Computed values

hydroxylated monoclinic HfO2(001), with 7.6 bridging OH per nm², Mg atom (in C5H5Mg; bonded to 5 C, and to 3 O of the surface) of the adsorbed product of the step O-H* + MgCp2 → O-Mg(C5H5)* + CpH, coverage 0.95 per nm²; HSE06 ΔSCF on r2SCAN+rVV10 geometries (remark: not checked against measurements; the product may have lower forms); core-level Mg 2p3/2 binding-energy shift relative to Mg bonded to 10 C in gaseous MgCp2 -1.62 eV
clean MgO(100), surface Mg atom (bonded to 5 O, and to N of the adsorbate; 0.1 Å above the adsorbate-free surface's top heavy atom; one of 3 alike) beside intact adsorbed Hf(NEtMe)4, areal coverage of 0.71 per square nanometer; PBEsol ΔSCF on r2SCAN+rVV10 geometries (remark: its lab check passed, but had no case like this); ΔBE(Mg 2p3/2) vs. the substrate peak 0.43 eV